Computed values

r2SCAN-D4//ωB97X-D3(BJ) gives the reactant complex of the gas-phase oxidative addition Rh(C2H4)(acac) + SiH2Cl2 → RhH(SiHCl2)(C2H4)(acac) (singlet; acac: acetylacetonate) (remark: not checked against measurements) an enthalpy change from the free reactants at 298 K of -83.3 kJ/mol.